DFT (PBEsol) gives MoAl2 in I4/mmm a lowest optical phonon at the zone centre (negative if imaginary) of 248.2 cm⁻¹.
r²SCAN+rVV10 gives PZT 50/50 in P4mm (+2.4% biaxial strain in the (001) plane) a lowest optical phonon at the zone centre (negative if imaginary) of -160.6 cm⁻¹.
DFT (PBEsol) predicts that Pb3CdSeTe3 in Pmmm (-3.6% uniaxial strain along [010], other dimensions held) has a lowest optical phonon at the zone centre (negative if imaginary) of 18.32 cm⁻¹.
DFT (PBE) gives In5ScN6 in Pmm2 a lowest optical phonon at the zone centre (negative if imaginary) of 59.71 cm⁻¹.
DFT (r2SCAN) gives ordered Ga0.5Al0.5N in P3m1 a lowest optical phonon at the zone centre (negative if imaginary) of 190.3 cm⁻¹.
MACE-MPA-0 (machine-learned potential) predicts that Co3Bi2P2 in C2/m has a lowest optical phonon at the zone centre (negative if imaginary) of 63.71 cm⁻¹.
DFT (PBE) predicts that CdZnSSe in R3m has a lowest optical phonon at the zone centre (negative if imaginary) of 47.64 cm⁻¹.
rev-vdW-DF2 gives In2AlSb3 in I-4m2 (+1% biaxial strain in the (001) plane) a lowest optical phonon at the zone centre (negative if imaginary) of 44.93 cm⁻¹.